Crystal & Space group & Case & Theory & Remark & Result \\
\hline
dissociation of gaseous Te(CF$_{3}$) into Te and CF$_{3}$ & - & - & ωB97M-V//ωB97X-D3(BJ) & not checked against measurements & BDE at 0 K 2.21 eV \\
aluminium nitride (AlN) & P6$_{3}$mc & Al primary knock-on atom (PKA), wurtzite structure, bonded to 4 N, 192-atom cell at 0 K, kicked along [-0.7 1 -0.3 0.12], 50° from pointing at a bonded neighbour, on a line that passes 0.8 Å from the Al atom 3.0 Å ahead & r2SCAN molecular dynamics & - & peak kinetic energy of the most energetic secondary recoil for a primary recoil of 35.7 eV 5.5 eV; peak kinetic energy of the most energetic secondary recoil for a primary recoil of 39.1 eV 6.2 eV; peak kinetic energy of the most energetic secondary recoil for a primary recoil of 42.8 eV 6.9 eV \\
clean tungsten (110) surface & - & reaction MoOF4 → MoF4* + O* at a full inhibitor layer of butanethiol (bound by BuSH → C4H9* + S* + ½ H2; 2.7 per nm²), surface cell area 1.48 nm², p = 10 Pa & transition-state theory on r2SCAN+rVV10 & not checked against measurements; an unconfirmed saddle; the inhibitors move aside, over an unknown barrier; with estimated vibrations & Arrhenius parameter E$_{a}$ for the rate constant from the adsorbed state at 400 °C 0.73 eV; log10 of the frequency factor for reaction of the adsorbed molecule in s⁻¹ at 400 °C 13.2; lg(k/s⁻¹) for the reaction starting from the adsorbed state, 400 °C 7.8; decadic logarithm of the reverse reaction rate constant, k in s⁻¹, at 400 °C 9.5; log10 of forward reaction events per site per second at 400 °C, disregarding the reverse reaction 4.2 \\
antipolar orthorhombic ZrO$_{2}$ (Pbca) with 6.25 cat.% Al, 6.25 cat.% Gd and charge-compensating oxygen vacancies (3.12% of O sites) & - & σ = 0, single SQS configuration, Zr$_{28}$Al$_{2}$Gd$_{2}$O$_{62}$ & DFT-LDA & not checked against measurements; a more distorted form of the stress-free polar phase is lower & energy relative to the polar o-phase (Pca2_1) -26.0 meV per formula unit \\
amorphous SiO$_{2}$ with 4.1 OH groups/nm² & - & C atom (in a molecule with no bond to the surface; bonded to 3 H and C; one of 4 alike) of intact adsorbed SiH2(NEt2)2, at a coverage of 0.69/nm² & HSE06 ΔSCF on r2SCAN+rVV10 geometries & not checked against measurements; one small patch, and a learned potential made the glass; the surface is metastable, as it has a lower form & core-level C 1s binding-energy shift (relative to C bonded to 3 H and C in gaseous SiH2(NEt2)2) -0.09 eV \\
(0001)-oriented wurtzite AlN between short-circuited (110)-oriented WSi$_{2}$ electrodes & - & 8 cation planes thick, tetragonal WSi2 strained to fit the film, abrupt single-domain model & LDA on r2SCAN+rVV10 geometries & not checked against measurements; an electrode reconstructed & internal electric field along the film normal (positive along the polarization) 1.7 MV/cm \\
gaseous RhCp(thf) & - & name: (cyclopentadienyl)(tetrahydrofuran)rhodium & ωB97X-D3(BJ) & - & shortest Rh–C bond length (central atom to ligand) 2.217 Å; longest Rh(center)–C(ligand) distance 2.338 Å; Rh–O distance 2.236 Å; ∠Cp–Rh–O 147 degrees \\
clean ruthenium (0001) surface & - & reaction Ti(NMe2)4 → C8H23N4Ti* + H* (by C-H scission; Ti(NMe2)4 = tetrakis(dimethylamido)titanium) at a full inhibitor layer of butanethiol (bound by BuSH → C4H9S* + ½ H2; 5.7 per nm²), less one molecule per cell,, surface cell area 1.57 nm², p = 10 Pa & transition-state theory on r2SCAN+rVV10 & not checked against measurements; an unconfirmed saddle; with estimated vibrations & Arrhenius parameter E$_{a}$ for the rate constant from the adsorbed state at 250 °C 2.00 eV; log10 of the frequency factor for reaction of the adsorbed molecule in s⁻¹ at 250 °C 8.1; lg(k/s⁻¹) for the reaction starting from the adsorbed state, 250 °C -11.1; decadic logarithm of the reaction probability per incident molecule at 250 °C -24.9 \\
the first transition state in the aqueous cleavage of the Si-O bond of Si(OH)2F-OSi(OH)3 (a cluster model of SiO2) by H2F3⁻ & - & 3 further explicit waters, etchant at 1 mol/L, associative path; at this point: Si-F forms and 2 H transfers & ωB97M-V/SMD//B3LYP-D4 & - & Si–O(leaving group) Wiberg bond index 0.70; q$_{IAO}$(central Si) 1.97 e; IAO partial charge of the leaving oxygen atom -1.02 e; Wiberg bond index (WBI) for the incipient Si–F bond 0.19 \\
La1 Zn2 & Imma & crystal structure from r2SCAN, cell edges a, c, b in order of increasing length & r²SCAN & - & average carrier speed at the Fermi level 3.95 ×10⁵ m/s \\
gaseous Hf(NMe2)(OH)3 & - & - & PBE0-D3(BJ) & - & permanent electric dipole moment 0.67 D; highest occupied molecular orbital eigenvalue, ε$_{HOMO}$ -6.14 eV; calculated H-L gap 5.70 eV; zero-point energy (ZPE) 310.1 kJ/mol; absolute entropy at 298 K (standard state) 473 J/(mol K); ω of the strongest IR band (harmonic) 4025 cm^-1 \\
reaction Ta(N(CH3)2)4N* → Ta(N(CH3)2)3N* + N(CH3)2* on N-terminated ε-TaN(10-11) & - & - & harmonic transition-state theory on r2SCAN+rVV10//rev-vdW-DF2 & the same calculation in rev-vdW-DF2 missed its lab check on barriers; no saddle, as the path falls straight to the products & log10(k$_{f}$/s⁻¹) at 200 °C 12.7; log10(k$_{f}$/s⁻¹) at 300 °C 12.9; log10(k$_{f}$/s⁻¹) at 400 °C 12.9; log₁₀(k_−1/s⁻¹), reverse step, per site with θ = 1 for each reacting adsorbate, T = 300 °C -5.5 \\
tetragonal (P42/nmc) phase of ZrO$_{2}$ doped with Sr on 3.12% of cation sites, with 1.56% of the O sites vacant for charge compensation & - & σ = 0, single SQS configuration, Zr$_{31}$SrO$_{63}$ & r2SCAN+rVV10 & - & effective coordination of Sr atoms 6.8; average bond length of Sr 2.438 Å; effective coordination of Zr atoms 6.6; average bond length of Zr 2.152 Å; effective coordination of O atoms 3.3; average bond length of O 2.155 Å \\
gas-phase dissociative electron attachment e⁻ + BuPO3H2 → nBu + PO(OH)2⁻ & - & parent molecule: butylphosphonic acid & PBE0-D3(BJ)//ωB97X-D3(BJ) & not checked against measurements & thermochemical threshold at 0 K 1.55 eV \\
gas-phase reaction MoCl4 + NH3 → MoCl3(NH2) + HCl & - & - & r2SCAN-D4//PBE0-D3(BJ) & not checked against measurements & ΔH_298K for the reaction 52.0 kJ/mol \\
ZrO$_{2}$:(Sc,Ta) in the polar Pca2₁ phase, on 3.12% and 3.12% of cation sites respectively & - & σ = 0, one Zr$_{30}$ScTaO$_{64}$ SQS supercell, coherent polarization reversal with polar/spacer layer exchange & r2SCAN+rVV10 & not checked against measurements; another path to the same state is lower & switching barrier E$_{b}$ 99.4 meV per formula unit \\
w-AlN:(Ti,C) with Ti substituting 2.08% of cations and C substituting 2.08% of anions & - & σ = 0, single SQS configuration, Al$_{47}$TiCN$_{47}$ & GGA-PBEsol & not checked against measurements & lattice constant a 3.122 Å; lattice constant c 4.981 Å \\
adsorbed CH$_{2}$C(O)CHCHCH on Mo(110) & - & - & rev-vdW-DF2 & - & q$_{ads}$ (Bader) -1.79 e; work function shift on adsorption at 1 adsorbate per 1.12 nm² -0.53 eV; maximum harmonic vibrational wavenumber of the adsorbate 3070 cm^-1 \\
gas-phase reaction Sn(nPr)Cl3 → SnHCl3 + propene & - & - & transition-state theory on ωB97M(2)//PBE0-D3(BJ) & not checked against measurements & common logarithm of the unimolecular rate coefficient in the high-pressure limit (s⁻¹), 200 °C -19.7; common logarithm of the unimolecular rate coefficient in the high-pressure limit (s⁻¹), 300 °C -13.9; common logarithm of the unimolecular rate coefficient in the high-pressure limit (s⁻¹), 400 °C -9.8 \\
gas-phase dissociative electron attachment e⁻ + SiMe(NH2) → SiMe⁻ + NH2 & - & - & PBE0-D3(BJ)//ωB97X-D3(BJ) & not checked against measurements & thermochemical threshold at 0 K 3.49 eV \\
[Ru(P$_{2}$O$_{7}$)(H$_{2}$O)$_{4}$]⁻(aq) & - & octahedral, doublet, ligand bound by 2 phosphoryl O; ligand, in any protonation state: pyrophosphate & B3LYP-D4/C-PCM with no outer waters & - & O–H bond length of the H with the most positive partial charge 0.973 Å; zero-point vibrational energy 350.3 kJ/mol; Ru coordination number 6 \\
gas-phase electron-impact dissociative ionization e + ZrCl(OH)$_{2}$ → Zr(OH)$_{2}$⁺ + Cl + 2e & - & - & CCSD(T)//ωB97X-D3(BJ) & not checked against measurements & thermochemical threshold at 0 K 11.63 eV \\
reactant complex of the gas-phase insertion Pt(CH3)2(cod) + SiF2 → Pt(SiF2CH3)(CH3)(cod) & - & singlet; cod: 1,5-cyclooctadiene & PBE0-D3(BJ)//ωB97X-D3(BJ) & not checked against measurements & relative enthalpy at 298 K (vs. separated reactants) -58.6 kJ/mol \\
TiCl$_{3}$(OH)⁺ → TiCl$_{3}$⁺ + OH (gas phase) & - & - & ωB97M-V//ωB97X-D3(BJ) & not checked against measurements & D(0 K) 2.42 eV \\
BuSH adsorbed on bare C54-TiSi2(001) & - & coverage 0.64 per nm², intact & r2SCAN+rVV10 & the thin slab distorts; the surface is metastable, as it has a lower form & adsorbate net charge from Bader analysis -0.08 e; work function change upon adsorption -0.63 eV \\
oxygen interstitial (O_i) in amorphous In-Ga oxide with In:Ga = 1:5 & - & at a site where it rests at charge 0 as a peroxide ion, with O bonded to Ga at 1.89 Å, In at 2.19 Å, and O bonded to Ga at 1.92 Å, Ga at 1.99 Å, Fermi level at the conduction band minimum, against ½O2 & r²SCAN & a learned potential made the glass; not checked against measurements, and a related check on crystals missed; a single hole may be bound too weakly; one site in one model; a lower form of another sort isn't counted & formation energy in charge state -1 -0.10 eV \\
an adatom of O on free-standing monolayer GeSe (puckered) & - & - & HSE & the same atoms are lower as another defect; an unsure charge correction; such values missed their lab check & (0/+2) defect level above the top of the valence band -0.25 eV; (0/+2) defect level below the bottom of the conduction band 2.16 eV; position of the +2/0 defect transition level relative to E$_{vac}$ -5.37 eV; (-2/0) defect level above the top of the valence band 1.32 eV; (-2/0) defect level below the bottom of the conduction band 0.59 eV; position of the 0/-2 defect transition level relative to E$_{vac}$ -3.79 eV \\
the aqueous cleavage of the As-O bond of As(OH)2-OAs(OH)2 (a cluster model of the native oxide of a III-V compound of As) by water & - & 3 further explicit waters, in pure water, an alternative to the lowest path found, direct path with no adduct & ωB97M-V/SMD//B3LYP-D4 & this method missed its lab check & Gibbs free energy barrier at 25 °C (largest rise from the reactants or any preceding minimum) 87.1 kJ/mol \\
the gas-phase dissociative ionization e⁻ + CHI2 → CHI⁺ + I + 2 e⁻ & - & - & B2GP-PLYP-D3(BJ)//ωB97X-D3(BJ) & not checked against measurements & thermochemical threshold at 0 K 11.01 eV \\
gaseous Zr(NH2)(NMe2)2 & - & name: amidobis(dimethylamido)zirconium & ωB97M-V//ωB97X-D3(BJ) & not checked against measurements & ionization energy without geometry relaxation 5.40 eV; adiabatic ionization energy 5.34 eV; EA (adiabatic) 0.08 eV; VDE of the anion 0.20 eV \\
amorphous gallium zinc oxide with an atomic Ga:Zn ratio of 1:2 & - & O atom (bonded to 2 Ga and 1 Zn at 1.82 to 1.95 Å), undefected host, quenched structure no. 2 & LAK on r2SCAN geometries & such values missed their lab check; a learned potential made the glass & nuclear quadrupole coupling constant C_Q of ¹⁷O 4.63 MHz \\
Ni2 Sc2 Sn1 & P4/mbm & structure optimized with r2SCAN & HSE & - & G/A (ballistic) across (001) 0.693 ×10¹⁵ S/m²; G/A (ballistic) across (100) 0.404 ×10¹⁵ S/m²; G/A (ballistic) across (110) 0.366 ×10¹⁵ S/m²; G/A (ballistic) across (101) 0.691 ×10¹⁵ S/m²; G/A (ballistic) across (111) 0.664 ×10¹⁵ S/m² \\